Calculated properties

| Compound | Case | Theory | Remark | Core-level C 1s binding-energy shift (relative to C bonded to H and 2 C in gaseous PhSH, 1.39 and 1.40 Å from its heavy neighbours) [eV] |
|---|---|---|---|---|
| α-cristobalite SiO2 (101) with silanol number αOH = 4.9 nm⁻² (single silanols) | C atom (in a molecule with no bond to the surface; bonded to H and 2 C; one of 5 alike) of intact adsorbed PhSH, 0.61 nm⁻² coverage | HSE06 ΔSCF on r²SCAN+rVV10 geometries | not checked against measurements | -0.11 |